HSE06 predicts that Cs$_2$Pb$_2$O$_3$ [I2$_1$3] has a calculated bandgap of 2.5 eV.